First-principles data

Calculations on Ga in place of one Si atom 4.5 Å below the Si-terminated CoSi2(111) surface with r2SCAN+rVV10 on rescaled rev-vdW-DF2 geometries (remark: the same calculation in rev-vdW-DF2 missed its lab check on pure metals; the thin clean slab is slightly more stable with its upper planes slid) yield a substitution energy (Ga taken from gaseous GaH3 minus 3/2 H2, Si returned to solid Si) of -0.82 eV and a segregation energy (from the like site 6.1 Å deep, negative if this site is favored) of 0.00 eV. Calculations on a single P-for-Mo substitution 4.1 Å under the terminating Si plane of Mo3Si(110) with r2SCAN+rVV10 on rescaled rev-vdW-DF2 geometries (remark: the same calculation in rev-vdW-DF2 missed its lab check on pure metals) yield a substitution energy (P taken from gaseous PH3 minus 3/2 H2, Mo returned to solid Mo) of 1.00 eV. With rev-vdW-DF2, we obtain for substitutional Ge at a top-layer Si site of the Si-terminated tetragonal MoSi2(112) surface (remark: this method missed its lab check on pure metals) a substitution energy (Ge taken from solid Ge, Si returned to solid Si) of -0.18 eV and a segregation energy (from the like site 4.4 Å deep, negative if this site is favored) of -0.76 eV. With rev-vdW-DF2, we obtain for a substitutional Sn impurity at a lattice site 3.0 Å beneath the (100) surface of Mo (remark: this method missed its lab check on pure metals) a substitution energy (Sn taken from solid α-Sn, Mo returned to solid Mo) of 0.60 eV and a segregation energy (from the like site 4.6 Å deep, negative if this site is favored) of -0.46 eV. With RPBE on rescaled rev-vdW-DF2 geometries, we obtain for substitutional As at the Si site 3.3 Å below the Ni/Si-terminated NiSi(010) surface (axes b < a < c) (remark: the same calculation in rev-vdW-DF2 missed its lab check on pure metals) a substitution energy (As taken from gaseous AsH3 minus 3/2 H2, Si returned to solid Si) of 0.36 eV and a segregation energy (from the like site 5.0 Å deep, negative if this site is favored) of -0.01 eV. With rev-vdW-DF2, we obtain for the H_Al defect 2.1 Å beneath the Al/Ni-terminated (110) surface of NiAl (H sits at the side of the vacancy, whose formation is included) (remark: this method missed its lab check on pure metals) a substitution energy (H taken from gaseous ½ H2, Al returned to solid Al) of 2.52 eV and a segregation energy (from the like site 4.2 Å deep, negative if this site is favored) of -0.05 eV. With RPBE on rescaled rev-vdW-DF2 geometries, we obtain for Pt in place of one Si atom in the top plane of the Si/Ti-terminated C54-TiSi2(131) surface (axes a < b < c) (remark: the same calculation in rev-vdW-DF2 missed its lab check on pure metals) a substitution energy (Pt taken from solid Pt, Si returned to solid Si) of -0.16 eV and a segregation energy (from the like site 4.6 Å deep, negative if this site is favored) of -0.85 eV. Calculations on a substitutional Hf impurity at a lattice site 3.7 Å beneath the (110) surface of Cu with RPBE on rescaled rev-vdW-DF2 geometries (remark: the same calculation in rev-vdW-DF2 missed its lab check on pure metals) yield a substitution energy (Hf taken from solid Hf, Cu returned to solid Cu) of 0.32 eV. Calculations on Ag substituting for Ta in amorphous Ru37Ta37N26 (mean over sites) with PBEsol on r2SCAN geometries (remark: not checked against measurements; a learned potential made the glass; only 2 sites gave a value) yield a substitution energy (against bulk Ag and bulk Ta) of 3.08 eV. Calculations on C in place of one Rh atom 0.8 Å below the Si-terminated MnP-type RhSi(011) surface (axes b < a < c, C relaxes off the site) with r2SCAN+rVV10 on rescaled rev-vdW-DF2 geometries (remark: the same calculation in rev-vdW-DF2 missed its lab check on pure metals) yield a substitution energy (C taken from gaseous CH4 minus 2 H2, Rh returned to solid Rh) of 5.26 eV. Calculations on the Si-terminated PtSi(011) slab with C substituted at one Si site 1.9 Å below the surface (axes b < a < c, C relaxes off the site) with rev-vdW-DF2 (remark: this method missed its lab check on pure metals) yield a substitution energy (C taken from gaseous CH4 minus 2 H2, Si returned to solid Si) of 4.66 eV and a segregation energy (from the like site 5.1 Å deep, negative if this site is favored) of -0.29 eV. Calculations on O in place of one Rh atom in the top plane of the Rh(111) surface (O relaxes off the site) with r2SCAN+rVV10 on rescaled rev-vdW-DF2 geometries (remark: the same calculation in rev-vdW-DF2 missed its lab check on pure metals; the slab may have a lower magnetic state) yield a substitution energy (O taken from gaseous H2O minus H2, Rh returned to solid Rh) of 1.75 eV and a segregation energy (from the like site 4.3 Å deep, negative if this site is favored) of -1.97 eV. Calculations on substitutional Ni at the Sc site 0.2 Å below the Al/Sc-terminated Al3Sc(111) surface with RPBE on rescaled rev-vdW-DF2 geometries (remark: the same calculation in rev-vdW-DF2 missed its lab check on pure metals) yield a substitution energy (Ni taken from ferromagnetic solid Ni, Sc returned to solid Sc) of 1.32 eV and a segregation energy (from the like site 4.9 Å deep, negative if this site is favored) of -0.42 eV. With rev-vdW-DF2, we obtain for the Al-terminated Al3Ta(110) slab with O substituted at one Al site 5.3 Å below the surface (O relaxes off the site) (remark: this method missed its lab check on pure metals) a substitution energy (O taken from gaseous H2O minus H2, Al returned to solid Al) of 2.15 eV. With rev-vdW-DF2, we obtain for the θ-CuAl2(001) slab with one C atom substituted at the Cu site 3.5 Å below its Al-terminated surface (C relaxes off the site) (remark: this method missed its lab check on pure metals) a substitution energy (C taken from gaseous CH4 minus 2 H2, Cu returned to solid Cu) of 3.43 eV. With BEEF-vdW on rescaled rev-vdW-DF2 geometries, we obtain for the Si-terminated NiSi2(111) slab with Sn substituted at one Si site 1.4 Å below the surface (remark: the same calculation in rev-vdW-DF2 missed its lab check on pure metals; metastable, as the impurity lies lower away from the site) a substitution energy (Sn taken from solid α-Sn, Si returned to solid Si) of 1.44 eV and a segregation energy (from the like site 4.6 Å deep, negative if this site is favored) of 0.18 eV.